1. Ta₅Nb₃C₈ [No. 123], hafnium at the tantalum position (site 2 of 2), 1 out of 10: SOGGA ΔE_sub -0.85 eV